1. antiperovskite Sr3PbO (space group Pm-3m): WC E_form -1.7 eV per atom
2. Li5CuCl6 (space group P3m1), Na substituting for Li (site 2 of 5), 1 in 15: PBE substitution energy 0.3 eV
3. Hf2ZrTiS8 (space group P2/m), sheet, 2 layers: HSE06 electron affinity χ 5.3 eV
4. Al4Se3S (space group P3m1): r2SCAN+D3(BJ) unit cell dimension a 7.393 angstrom, unit-cell edge length c 16.28 angstrom
5. GeSb2S4 (space group R3m), Pb substituting for Sb (site 1 of 2), 1 in 8: rev-vdW-DF2 substitution energy -0.5 eV
6. ZrSnS4 (space group P2/m), sheet, 3 layers: LDA work function 6.7 eV
7. trigonal Sn2TiSe6 (space group P-3m1), Sn_Ti^{0}, 36-site supercell: PBE+D3(BJ) theoretical energy separation between the highest filled and lowest empty states 0.000 eV
8. NbGaC2 (space group P-3m1), (11-20) surface, 7.0 Å film: PBE (remark: doubtful: it includes the strain energy of another functional's geometry) E_surf 1.8 J/m²
9. Hf3ZrO8 (space group P-42m), neutral O vacancy (next to 2 Hf), 24-atom cell: PBE maximum host-atom displacement Δr_max 0.101 angstrom
10. monoclinic GeSiN2O (space group Cc), (010)-oriented surface, film thickness 11.2 Å: PBE+D3(BJ) valence band maximum below the vacuum level 6.7 eV
11. zinc-blende gallium(III) arsenide (space group F-43m), V_Ga^{0}, 32-site supercell: r²SCAN (remark: doubtful: the moment doesn't fit the electron count, so bands are partly filled on this k-mesh) net spin magnetic moment per cell 1.889 Bohr magnetons, maximum local spin moment 0.134 Bohr magnetons
12. wurtzite indium(III) nitride, (11-20)-oriented surface, film thickness 5.4 Å: HSEsol electron affinity χ 4.7 eV [observed: InN (P63mc): electron affinity 5.8 eV (approximate value)]
13. monoclinic NbTaPdS6 (space group Cm), V_S^{0} (site 1 of 6), pure-element reservoirs, 27-atom supercell: r2SCAN+D3(BJ) energy of formation 2.8 eV
14. cubic BaCl2 (space group Fm-3m), (110) surface, 12.9 Å film: r²SCAN theoretical band gap E_g 5.5 eV
15. rhombohedral ZnCdLi2P2 (space group R3m), Al_Zn, biaxially strained by +2% in the (0001) plane ({111} in cubic notation), substituted fraction 1/4: r2SCAN+rVV10 (remark: doubtful: it includes the strain energy of another functional's geometry) substitution energy 0.8 eV
16. elemental antimony, thin (0001)-oriented layer, about 7 Å thick, with arsenic in place of the outermost antimony: PW91 (remark: doubtful) density of electronic states g(E) within roughly 0.2 eV on either side of the Fermi level 0.186 states/eV per atom